DFT results

tetragonal Ir₃NiSi₄Sr₂ (space group No. 115); r2SCAN; magnetization M 0.04 μ_B/atom
tetragonal AuBaMg (space group No. 129); r2SCAN; N(EF) including spin-orbit coupling 0.75 per eV per atom
orthorhombic Ge₄Ni₄Sc₂Y (space group No. 71); r2SCAN; Ge 4s electron count per atom (filled states) 1.4; centre of gravity of the occupied Ge 4s states with respect to the Fermi energy -9.25 eV; Ge 4p electron count per atom (filled states) 3.2; centre of gravity of the occupied Ge 4p states with respect to the Fermi energy -3.29 eV
tetragonal CaInRh₂ (space group No. 123); r2SCAN; lightness in the CIE L*a*b* color space 78; CIELAB a* (+ red, − green) 1; CIE b* 6; CIE 1976 a,b chroma 6